* LaIr2Si2 (space group P4/nmm), r2SCAN structure: LAK + Boltzmann transport with a constant relaxation time (remark: the same calculation in r2SCAN missed its lab check on Hall coefficients for a constant mean free path; so anisotropic that a polycrystal's value can lie far from the mean) low-field ordinary Hall constant at 295 K for a field applied along the a direction (positive if hole-like) 6.53 ×10⁻¹⁰ m³/C, low-field ordinary Hall coefficient RH at 295 K for B ∥ c -0.073 ×10⁻¹⁰ m³/C, ordinary RH at 295 K (low-field limit, directional average, negative if electron-like) 4.33 ×10⁻¹⁰ m³/C
* aqueous reaction of H3PO4 with the In-silicate model cluster [In(OH)3-OSi(OH)3]⁻ to break the In-O bond, 3 additional explicit water molecules, 1 M etchant, pathway in which the metal first binds the incoming group: ωB97M-V/C-PCM//B3LYP-D4 (remark: this method missed its lab check; no saddle was found, so a constrained structure stands in for it; includes the metal's uptake of water; the metal may hold too few waters; forms with a further bridge, which can be much lower, were left out) ΔG‡(TS1) vs. separated reactants (In–O formation, 25 °C) -26.4 kJ/mol